When the V_Hf defect in m-HfO2 (q = -4) is calculated with r2SCAN (remark: such values missed their lab check), the initial-state O 1s binding-energy shift from the perfect crystal (one atom 2.1 Å from the defect's centre) is -1.68 eV, the initial-state O 1s binding-energy shift from the perfect crystal (one atom 2.2 Å from the defect's centre) is -1.62 eV, the initial-state O 1s binding-energy shift from the perfect crystal (one atom 2.3 Å from the defect's centre) is -1.50 eV, the initial-state O 1s binding-energy shift from the perfect crystal (one atom 2.4 Å from the defect's centre, the lower in value of 2 sorts there) is -1.49 eV, the initial-state O 1s binding-energy shift from the perfect crystal (one atom 2.4 Å from the defect's centre, the higher in value of 2 sorts there) is -1.33 eV and the initial-state O 1s binding-energy shift from the perfect crystal (mean over 2 atoms 2.5 Å from the defect's centre) is -1.50 eV.